DFT results

According to HSE06, Cu3P8SiSn3Zn (No. 5) has a density of states within about 0.4 eV of the Fermi level of 0.353 states/eV per atom.
At the HSE06 level, Al substituting for Ga in Ca3Pt4Ga4 (I-42m) (1 in 12) shows a density of states within about 0.4 eV of the Fermi level of 0.265 states/eV per atom.
According to r2SCAN+D3(BJ), a 2D slab of Hf5S8Se2 (No. 12) (1 monolayer) has a cleavage energy of 0.33 J/m2.
At the HSE06 level, PdNiAu2Sn6 (P21/c) shows a calculated band gap of 0.00 eV.